First-principles data

CdHg3Te4 (Amm2), +3.6% shear strain between [001] and [100]
functional: r2SCAN
⟨d_NN⟩: 2.838 Å
shortest Cd–X distance (X in the first shell): 2.831 Å
longest center-to-vertex distance in the Cd coordination polyhedron: 2.850 Å

Br3 Cs1 Mg1 (P6_3/mmc, hexagonal), on the lattice of CsMgCl3
functional: r2SCAN
⟨d_NN⟩: 2.818 Å
average distance from the Br site to its 2 nearest neighbors: 2.612 Å

C2 N3 Nb6 O1 (Cm, monoclinic), +2.4% biaxial strain in the (001) plane, other dimensions held
functional: r2SCAN
⟨d_NN⟩: 2.109 Å
shortest C–X distance (X in the first shell): 2.089 Å
longest center-to-vertex distance in the C coordination polyhedron: 2.246 Å

Co2 Mn1 Zn4 (R-3m, rhombohedral), on the lattice of MnCo2Al4
functional: r2SCAN
remark: doubtful: the cells may differ in a second way, such as a distortion that only some of them made, so their differences needn't come from the stated change
⟨d_NN⟩: 2.473 Å
d_avg (Zn site to first-shell neighbours): 2.653 Å

Ba2 La1 O6 Ru1 (R-3, rhombohedral), +2% uniaxial strain along [11-20], other dimensions held
functional: HSE06
remark: not the ground state
⟨d_NN⟩: 2.165 Å
shortest Ba–X distance (X in the first shell): 2.797 Å
longest center-to-vertex distance in the Ba coordination polyhedron: 3.189 Å

Li2MgZnN2 (R3m), +1.5% shear strain between [11-20] and [1-100]
functional: r2SCAN
⟨d_NN⟩: 2.086 Å
shortest Zn–X distance (X in the first shell): 2.097 Å
longest center-to-vertex distance in the Zn coordination polyhedron: 2.433 Å

Mn3Pb (P63/mmc)
functional: PBEsol
remark: doubtful
⟨d_NN⟩: 2.475 Å

Sn3Se2Te (P21/m)
functional: r2SCAN
remark: doubtful
⟨d_NN⟩: 2.976 Å
cell length c: 10.76 Å

In1 Y2 Zn1 (P4/mmm, tetragonal), +2.4% uniaxial strain along [001], other dimensions held
functional: r2SCAN
⟨d_NN⟩: 3.157 Å
shortest Y–X distance (X in the first shell): 3.116 Å
longest center-to-vertex distance in the Y coordination polyhedron: 4.071 Å

rutile MgF2 (P42/mnm), +4.5% shear strain between [001] and [110]
functional: PBEsol
⟨d_NN⟩: 1.979 Å
shortest F–X distance (X in the first shell): 1.975 Å
longest center-to-vertex distance in the F coordination polyhedron: 2.020 Å

Fe2 Si1 (P-3m1, trigonal), +0.75% shear strain between [0001] and [11-20]
functional: PBEsol
⟨d_NN⟩: 2.356 Å
shortest Si–X distance (X in the first shell): 2.340 Å
longest center-to-vertex distance in the Si coordination polyhedron: 2.407 Å

W3Ir5 (Amm2), on the lattice of V3Ir5
functional: r2SCAN
⟨d_NN⟩: 2.661 Å
average distance from the W site to its 12 nearest neighbors: 2.689 Å

Ni3 Pd1 (Pm-3m, cubic), on the lattice of Ni3Fe
functional: r2SCAN
⟨d_NN⟩: 2.485 Å
average distance from the Pd site to its 12 nearest neighbors: 2.485 Å

Rb1 Sc1 Te2 (P6_3/mmc, hexagonal), on the lattice of RbYTe2
functional: r2SCAN
⟨d_NN⟩: 3.219 Å
average distance from the Sc site to its 6 nearest neighbors: 3.041 Å

C3 O1 Zr4 (Cmmm, orthorhombic), on the lattice of Ti4C3O
functional: r2SCAN
⟨d_NN⟩: 2.146 Å
average distance from the Zr site to its 6 nearest neighbors: 2.156 Å

In1 Te1 (P-3m1, trigonal)
functional: HSE06+D3
⟨d_NN⟩: 2.814 Å
lattice parameter along the a axis: 4.340 Å
cell length c: 8.873 Å
d_avg (In site to first-shell neighbours): 2.782 Å

Cu3 K1 O2 (P-3m1, trigonal), on the lattice of RbCu3O2
functional: HSE06
⟨d_NN⟩: 2.101 Å
average distance from the K site to its 18 nearest neighbors: 3.618 Å

Na2Pd3O4 (Immm), +2% uniaxial strain along [001], other dimensions held
functional: HSE06
⟨d_NN⟩: 2.105 Å
shortest Na–X distance (X in the first shell): 2.358 Å
longest center-to-vertex distance in the Na coordination polyhedron: 2.358 Å

Ag1 Pd1 Ti2 (Fm-3m, cubic), on the lattice of Sc2PdAg
functional: r2SCAN
⟨d_NN⟩: 2.907 Å
average distance from the Ti site to its 8 nearest neighbors: 2.907 Å

Ba2 Li1 (I4/mcm, tetragonal), on the lattice of Ba2Zn
functional: PBEsol
⟨d_NN⟩: 3.519 Å
average distance from the Li site to its 10 nearest neighbors: 3.566 Å

CdZn4S4Te (R3m), on the lattice of MgZn4S4Te
functional: r2SCAN
⟨d_NN⟩: 2.364 Å
average distance from the Cd site to its 4 nearest neighbors: 2.491 Å

Cu2 Pt1 (Fm-3m, cubic), on the lattice of PtAl2
functional: r2SCAN
⟨d_NN⟩: 2.557 Å
average distance from the Cu site to its 4 nearest neighbors: 2.557 Å

Hf1 O6 W1 Zr1 (P312, trigonal)
functional: PBEsol
remark: doubtful: the cells may be in different spin or electronic states, so their differences needn't come from the stated change
⟨d_NN⟩: 2.024 Å

Pt1 Rh2 Ru1 (I-4m2, tetragonal), +1.5% uniaxial strain along [001], other dimensions held
functional: r2SCAN
⟨d_NN⟩: 2.698 Å
shortest Rh–X distance (X in the first shell): 2.698 Å
longest center-to-vertex distance in the Rh coordination polyhedron: 2.731 Å

Al1 Ca3 Cd2 (P4/mmm, tetragonal), on the lattice of Ca3Mg2Al
functional: r2SCAN
⟨d_NN⟩: 3.353 Å
average distance from the Cd site to its 14 nearest neighbors: 3.605 Å

Au1 C1 N1 O1 (P2_1/m, monoclinic), on the lattice of AgNCO
functional: r2SCAN+D3(BJ)
⟨d_NN⟩: 1.399 Å
average distance from the Au site to its 2 nearest neighbors: 2.025 Å

Cl6 Rb1 Sr1 Tl1 (P312, trigonal), on the lattice of CsSrTlCl6
functional: r2SCAN
⟨d_NN⟩: 2.754 Å
average distance from the Rb site to its 6 nearest neighbors: 3.473 Å

Nb1 O6 Pb2 Sc1 (P4/mmm, tetragonal), on the lattice of Pb2AlNbO6
functional: r2SCAN
⟨d_NN⟩: 2.085 Å
average distance from the Sc site to its 6 nearest neighbors: 1.990 Å

Ba4Tl3InBi4 (Cm), on the lattice of Ba4Tl3InSb4
functional: r2SCAN
⟨d_NN⟩: 3.231 Å
average distance from the Bi site to its 7 nearest neighbors: 3.345 Å

CsCl-type PdIn, +2.25% uniaxial strain along [111], other dimensions held
functional: r2SCAN
⟨d_NN⟩: 2.836 Å
shortest In–X distance (X in the first shell): 2.836 Å
longest center-to-vertex distance in the In coordination polyhedron: 2.893 Å

Ba1 In2 Mg1 (Fm-3m, cubic), on the lattice of CaMgIn2
functional: r2SCAN
⟨d_NN⟩: 3.200 Å
average distance from the Ba site to its 8 nearest neighbors: 3.200 Å

V2O5 (C2/m), on the lattice of Nb2O5
functional: PBEsol
⟨d_NN⟩: 1.710 Å
average distance from the V site to its 5 nearest neighbors: 1.913 Å